Simulation summary

crystal	symmetry	method	specific surface energy [J m-2]
Ni2Pd3 (001)	No. 123	r2SCAN	1.67
LuFe4Si2 (211)	No. 58	r2SCAN	2.10